First-principles data

* Al2SrTe4 [Cccm]: r2SCAN+rVV10 calculated least direct gap with spin-orbit coupling 1.92 eV
* V2PtS6 [C2/m]: r2SCAN+rVV10 elastic constant (C44) 29.4 GPa, elastic constant (C55) 19.6 GPa, elastic constant (C66) 13.5 GPa, elastic constant (C15) 3.8 GPa, elastic constant (C25) 4.8 GPa, elastic constant (C35) 23.9 GPa
* ZnPt14Co [Amm2]: DFT-r2SCAN magnetic moment 0.00 μB per atom
* Au6ZnSn [C2/m]: DFT-r2SCAN (remark: elastically unstable) elastic constant (C44) 18.8 GPa, elastic constant (C55) 19.5 GPa, elastic constant (C66) -12.0 GPa, elastic constant (C15) 7.6 GPa, elastic constant (C25) 5.9 GPa, elastic constant (C35) 6.0 GPa
* Al2Ir2FeHf2Mg [P-4m2]: DFT-r2SCAN formation energy -0.68 eV per atom
* RuW3V6 [P21/m]: DFT-r2SCAN electrons per atom (filled shells, V 3d) 3.9, band centre from the Fermi level (filled shells, V 3d) -1.68 eV, electrons per atom (filled shells, W 5d) 5.1, band centre from the Fermi level (filled shells, W 5d) -2.30 eV, electrons per atom (filled shells, Ru 4d) 7.3, band centre from the Fermi level (filled shells, Ru 4d) -3.11 eV
* BaAu5Sn2 [Immm]: DFT-r2SCAN absorption of a small sphere in water (400 to 700 nm) 21 μm²/μm³, absorption of a small sphere in water (700 to 1350 nm) 6.0 μm²/μm³
* Mg4YLa3 [P4/mmm]: DFT-r2SCAN states at the Fermi level 0.85 per eV per atom
* ordered ZnTe0.5Se0.5 [I-42d]: r2SCAN+rVV10 field gradient Vzz (Se) 1.93 ×10²¹ V/m², field gradient's asymmetry (Se) 0.00
* Bi2TeS2 [R3m]: HSE06 + SOC hole mass in the heaviest direction 1.0 m_e, hole density of states mass 0.53 m_e, effective density of valence states at 300 K 9.6e+18 per cm³
* Mn3MgTe4 [P-4m2]: r2SCAN+rVV10 shifted to the HSE06 gap refractive index at long wavelengths 2.43, electronic permittivity 5.92, refractive index at 589 nm 2.62, birefringence at long wavelengths 0.025, birefringence at 589 nm 0.038, Abbe number 9.5
* PdHgRb2Br6 [I4/mmm]: r2SCAN + SOC valence spin splitting 0.00 meV, valence spin splitting coefficient α 0.00 eV Å, conduction spin splitting 0.00 meV, conduction spin splitting coefficient α 0.00 eV Å
* PtIrTiMg [F-43m]: DFT-r2SCAN states at the Fermi level 0.64 per eV per atom
* Pt3GaB [R32]: DFT-r2SCAN (remark: metallic, and in good metals electrons carry most of the heat) electronic thermal conductivity by Wiedemann Franz at 300 K 14 W/(m K), bulk over shear modulus 5.37, longitudinal sound speed 3.93 km/s, transverse sound speed 1.52 km/s, mean sound speed 1.72 km/s, Debye temperature 209 K, minimum lattice thermal conductivity 0.65 W/(m K)
* Be7Rh5 [Immm]: DFT-r2SCAN formation energy -0.64 eV per atom
* Bi3O4F [R-3m]: DFT-r2SCAN calculated band gap 2.69 eV
* C4H12N12Na2O6 [C2/m]: r2SCAN+rVV10 electrons per atom (filled shells, C 2p) 2.2, band centre from the valence band top (filled shells, C 2p) -5.90 eV, electrons per atom (filled shells, O 2p) 5.1, band centre from the valence band top (filled shells, O 2p) -3.43 eV, electrons per atom (filled shells, N 2p) 3.2, band centre from the valence band top (filled shells, N 2p) -3.87 eV
* MnSO4 [P-1]: r2SCAN+U effective density of valence states at 300 K 1.3e+20 per cm³, distance to the next valence band of its spin 0.57 eV, distance to the valence top of the other spin 0.33 eV
* SnIn5 [C2/m]: DFT-r2SCAN states at the Fermi level per eV per atom of its element (In 5s) 0.099, states at the Fermi level per eV per atom of its element (In 5p) 0.30, states at the Fermi level per eV per atom of its element (Sn 5s) 0.072, states at the Fermi level per eV per atom of its element (Sn 5p) 0.41
* GdTbCu2O4 [P-3m1]: r2SCAN shifted to the HSE06 gap refractive index at long wavelengths 2.08, electronic permittivity 4.32, refractive index at 589 nm 2.17, birefringence at long wavelengths 0.139, birefringence at 589 nm 0.177, Abbe number 16
* NiCuAg2F6 [P21/c]: r2SCAN+U energy above hull 4 meV/atom, density 6.14 g/cm³
* C3BiH9 [P-1]: r2SCAN+rVV10 mean Bader basin volume (C) 13.1 Å³, mean Bader basin volume (Bi) 31.5 Å³, mean Bader basin volume (H) 7.1 Å³
* C10H9Cl2N3Zn [P-1]: DFT-HSE06 calculated band gap 3.89 eV
* FePd8Al2 [Immm]: DFT-r2SCAN largest spin moment within a sphere 3.54 μB